Computed values

r2SCAN on HSE06 geometries gives a missing O atom adjacent to Hf substituting for Al in α-aluminum(III) oxide (R-3c) (charge 0, spin 1/2, about C1 symmetry, nucleus: Al with 5 O at 1.88 to 2.02 Å, 2.91 Å from the atom with the most spin) a quadrupole coupling eQVzz/h of ²⁷Al of -6.39 MHz and a net spin on the atom (in its Voronoi cell) of 0.105 electrons.

DD-PBE0 on HSE06 geometries gives Hf substituting for Al adjacent to C substituting for N in 2H-aluminium nitride (charge +1, spin 1/2, about C3v symmetry, nucleus: Al with 3 N at 1.87 to 1.89 Å and 1 C at 1.97 Å, 1.97 Å from the atom with the most spin, mean of 3 alike) a quadrupole coupling eQVzz/h of ²⁷Al of 2.89 MHz and a net spin on the atom (in its Voronoi cell) of 0.005 electrons.